Simulation summary

| Formula | Symmetry | Theory | Bulk modulus B [GPa] |
|---|---|---|---|
| CsRbLi2Se2 | P4mm | GGA-PBEsol | 21 |
| CsZnP | P63/mmc | GGA-PBEsol | 39 |
| cesium dititanate (Cs2Ti2O5) | C2/m | GGA-PBEsol | 58 |
| HgZn4S4Se | Imm2 | GGA-PBEsol | 72 |
| ZrTiN2 | Pmmn | r²SCAN | 269 |
| Zr6Al2GaN3 | C2/m | GGA-PBEsol | 148 |
| Rh4SbAs3Se4 | R3 | GGA-PBEsol | 146 |
| CaAgSeCl | R-3m | SevenNet-0+D3(BJ) (machine-learned potential) | 40 |
| WRuAl | I4mm | PET-MAD-S 1.6 (machine-learned potential) | 199 |
| ZrW2C | P63/mmc | PET-OMat-S (machine-learned potential) | 197 |
| TiV3C4 | Pmm2 | GGA-PBEsol | 210 |
| InAlPAs | P-4m2 | PET-OMAD-S (machine-learned potential) | 67 |
| GeTiN2O | I4mm | SevenNet-0 (machine-learned potential) | 156 |
| RhNi3Al4 | Im-3m | PET-OMat-S (machine-learned potential) | 164 |
| Mg5SSe4 | Immm | PET-OMat-S (machine-learned potential) | 63 |
| Hf2CN4 | P-3m1 | LDA | 192 |